First-principles data

Task: estimate the DFT-PBEsol result for a (001) slab of triclinic InSeO3F (space group P-1) (19.6 Å thick film).
Answer: ionization energy 7.0 eV